DFT results

Formula	Space group	Functional	Compression modulus [GPa]
Fe5Ge	P-3m1	r2SCAN	165